Calculated properties

Calculations on BiLaO$_{4}$Zn (space group P2$_{1}$/c, monoclinic) with r2SCAN+rVV10 yield a ρ$_{calc}$ of 7.19 g cm⁻³, an energy above the convex hull of competing phases of 75 meV/atom and a cohesive energy per atom of 5.08 eV atom⁻¹.

Calculations on O$_{6}$Sb$_{2}$TiZn (space group R$\bar{3}$m, rhombohedral) with r2SCAN+rVV10 yield a ρ$_{calc}$ of 5.63 g cm⁻³, an energy above the convex hull of competing phases of 219 meV/atom and a cohesive energy per atom of 4.79 eV atom⁻¹.

With r2SCAN, we obtain for Ga$_{2}$Mg$_{2}$O$_{3}$ (space group P$\bar{3}$m1, trigonal) a ρ$_{calc}$ of 4.67 g cm⁻³, an energy above the convex hull of competing phases of 245 meV/atom, a cohesive energy per atom of 4.49 eV atom⁻¹ and a DOS at E$_{F}$ of 0.13 per eV per atom.

With r2SCAN+rVV10, we obtain for Se$_{6}$Sn$_{2}$Zr (space group C2/c, monoclinic) a ρ$_{calc}$ of 5.25 g cm⁻³, an energy above the convex hull of competing phases of 131 meV/atom and a cohesive energy per atom of 3.92 eV atom⁻¹.

With r2SCAN, we obtain for Cs3AgI2 (space group P-3m1) a ρ$_{calc}$ of 3.70 g cm⁻³, an energy above the convex hull of competing phases of 64 meV/atom, a cohesive energy per atom of 2.36 eV atom⁻¹ and a DOS at E$_{F}$ of 0.10 per eV per atom.

Calculations on Al$_{2}$O$_{6}$RuV (space group P1, triclinic) with r2SCAN+U yield a ρ$_{calc}$ of 5.40 g cm⁻³, an energy above the convex hull of competing phases of 46 meV/atom and a DOS at E$_{F}$ of 0.09 per eV per atom.

With r2SCAN, we obtain for COSc$_{2}$ (space group P6$_{3}$mc, hexagonal) a ρ$_{calc}$ of 3.63 g cm⁻³ and a cohesive energy per atom of 6.66 eV atom⁻¹.

With r2SCAN, we obtain for BiMn$_{2}$O$_{12}$Sr$_{3}$Ti$_{2}$ (space group Cc, monoclinic) a ρ$_{calc}$ of 6.15 g cm⁻³, an energy above the convex hull of competing phases of 21 meV/atom, a cohesive energy per atom of 5.67 eV atom⁻¹ and a DOS at E$_{F}$ of 0.04 per eV per atom.

With r2SCAN, we obtain for Ga$_{2}$S$_{2}$Th$_{3}$ (space group R$\bar{3}$m, rhombohedral) a ρ$_{calc}$ of 9.28 g cm⁻³, an energy above the convex hull of competing phases of 25 meV/atom, a cohesive energy per atom of 5.66 eV atom⁻¹ and a DOS at E$_{F}$ of 0.51 per eV per atom.

With r2SCAN, we obtain for LaGaAl (space group P3m1) a ρ$_{calc}$ of 5.26 g cm⁻³, an energy above the convex hull of competing phases of 28 meV/atom, a cohesive energy per atom of 4.12 eV atom⁻¹ and a DOS at E$_{F}$ of 0.52 per eV per atom.

Calculations on CaO$_{5}$Sc$_{3}$ (space group Cmcm, orthorhombic) with r2SCAN yield a ρ$_{calc}$ of 4.00 g cm⁻³, an energy above the convex hull of competing phases of 18 meV/atom, a cohesive energy per atom of 6.72 eV atom⁻¹ and a DOS at E$_{F}$ of 0.22 per eV per atom.

Calculations on SnY$_{3}$ (space group P6$_{3}$/mmc, hexagonal) with r2SCAN yield a ρ$_{calc}$ of 5.58 g cm⁻³, an energy above the convex hull of competing phases of 110 meV/atom, a cohesive energy per atom of 4.37 eV atom⁻¹ and a DOS at E$_{F}$ of 0.46 per eV per atom.

With r2SCAN, we obtain for Al$_{2}$Si$_{2}$Sn (space group Pmm2, orthorhombic) a ρ$_{calc}$ of 3.67 g cm⁻³, an energy above the convex hull of competing phases of 64 meV/atom, a cohesive energy per atom of 3.89 eV atom⁻¹ and a DOS at E$_{F}$ of 0.23 per eV per atom.

Calculations on CoGeSr (space group I4$_{1}$md, tetragonal) with r2SCAN yield a ρ$_{calc}$ of 5.32 g cm⁻³, an energy above the convex hull of competing phases of 252 meV/atom, a cohesive energy per atom of 3.70 eV atom⁻¹ and a DOS at E$_{F}$ of 0.27 per eV per atom.

Calculations on InN$_{3}$Ti$_{3}$ (space group P4/mmm, tetragonal) (spin polarization neglected) with r2SCAN yield a ρ$_{calc}$ of 5.50 g cm⁻³, a cohesive energy per atom of 5.86 eV atom⁻¹ and a DOS at E$_{F}$ of 0.369 per eV per atom.

With r2SCAN+rVV10, we obtain for CPd (space group P2$_{1}$/m, monoclinic) (spin polarization neglected) a ρ$_{calc}$ of 8.42 g cm⁻³, a cohesive energy per atom of 6.00 eV atom⁻¹ and a DOS at E$_{F}$ of 0.859 per eV per atom.

With r2SCAN, we obtain for CCaV (space group Pnma, orthorhombic) a ρ$_{calc}$ of 3.04 g cm⁻³, an energy above the convex hull of competing phases of 395 meV/atom, a cohesive energy per atom of 4.82 eV atom⁻¹ and a DOS at E$_{F}$ of 0.41 per eV per atom.

With r2SCAN, we obtain for Rb$_{3}$K$_{4}$Mg$_{8}$Ga$_{8}$(NO)F$_{48}$·H$_{2}$O (space group P1, triclinic) a ρ$_{calc}$ of 3.28 g cm⁻³, an energy above the convex hull of competing phases of 22 meV/atom and a cohesive energy per atom of 4.40 eV atom⁻¹.

With r2SCAN+U, we obtain for Pr2NiO4 (space group P42/ncm) a ρ$_{calc}$ of 7.17 g cm⁻³ and an energy above the convex hull of competing phases of 10 meV/atom.

With r2SCAN, we obtain for N$_{5}$Ti$_{3}$Y (space group Pbcm, orthorhombic) a ρ$_{calc}$ of 5.21 g cm⁻³, an energy above the convex hull of competing phases of 18 meV/atom, a cohesive energy per atom of 6.45 eV atom⁻¹ and a DOS at E$_{F}$ of 0.01 per eV per atom.

With r2SCAN+rVV10, we obtain for Be$_{2}$S$_{3}$Zn (space group Cmc2$_{1}$, orthorhombic) a ρ$_{calc}$ of 3.13 g cm⁻³, an energy above the convex hull of competing phases of 12 meV/atom and a cohesive energy per atom of 4.25 eV atom⁻¹.

Calculations on o-B$_{3}$Ni$_{4}$ with r2SCAN yield a ρ$_{calc}$ of 7.72 g cm⁻³, an energy above the convex hull of competing phases of -19 meV/atom, a cohesive energy per atom of 5.59 eV atom⁻¹ and a DOS at E$_{F}$ of 0.39 per eV per atom. When B3Ni4 (Pnma) is measured, the density is 7.55 g/cm³ (o-B3Ni4, orthorhombic).

With r2SCAN+rVV10, we obtain for Sb$_{2}$SnZn (space group P$\bar{4}$2c, tetragonal) a ρ$_{calc}$ of 5.72 g cm⁻³, an energy above the convex hull of competing phases of -27 meV/atom, a cohesive energy per atom of 2.77 eV atom⁻¹ and a DOS at E$_{F}$ of 0.01 per eV per atom. Experiment gives Sb2SnZn (sphalerite, F-43m) a density of 5.67 g/cm³.

Calculations on CaFe4As12 (space group Im-3) with r2SCAN yield a ρ$_{calc}$ of 6.73 g cm⁻³, an energy above the convex hull of competing phases of 7 meV/atom and a DOS at E$_{F}$ of 0.18 per eV per atom.

Calculations on skutterudite-type As$_{3}$Fe with r2SCAN yield a ρ$_{calc}$ of 6.49 g cm⁻³, an energy above the convex hull of competing phases of 22 meV/atom, a cohesive energy per atom of 3.40 eV atom⁻¹ and a DOS at E$_{F}$ of 0.11 per eV per atom.

Calculations on KS$_{8}$Sn$_{4}$ (space group C2/m, monoclinic) with r2SCAN+rVV10 yield a ρ$_{calc}$ of 3.97 g cm⁻³, an energy above the convex hull of competing phases of 152 meV/atom and a cohesive energy per atom of 3.54 eV atom⁻¹.

With r2SCAN+U+rVV10, we obtain for Co$_{2}$O$_{5}$Sn (space group P2$_{1}$/c, monoclinic) (spin polarization neglected) a ρ$_{calc}$ of 6.80 g cm⁻³.

Calculations on Al$_{4}$Cu$_{2}$Fe$_{3}$Mg (space group P4/mmm, tetragonal) with r2SCAN+rVV10 yield a ρ$_{calc}$ of 5.53 g cm⁻³, an energy above the convex hull of competing phases of 53 meV/atom, a cohesive energy per atom of 4.16 eV atom⁻¹ and a DOS at E$_{F}$ of 0.37 per eV per atom.

Calculations on MoN$_{4}$Y$_{2}$ (space group P2$_{1}$2$_{1}$2$_{1}$, orthorhombic) with r2SCAN yield a ρ$_{calc}$ of 5.80 g cm⁻³, an energy above the convex hull of competing phases of 85 meV/atom and a cohesive energy per atom of 5.99 eV atom⁻¹.

Calculations on La2CuMnO6 (space group P-1) with r2SCAN+U yield a ρ$_{calc}$ of 6.92 g cm⁻³ and an energy above the convex hull of competing phases of -30 meV/atom.

With r2SCAN, we obtain for tetragonal MgO$_{6}$Sr$_{2}$W a ρ$_{calc}$ of 6.44 g cm⁻³, an energy above the convex hull of competing phases of -55 meV/atom and a cohesive energy per atom of 6.05 eV atom⁻¹.

Calculations on Mg$_{3}$N$_{3}$Sc (space group P$\bar{3}$1m, trigonal) with r2SCAN yield a ρ$_{calc}$ of 3.10 g cm⁻³, an energy above the convex hull of competing phases of 302 meV/atom and a cohesive energy per atom of 4.34 eV atom⁻¹.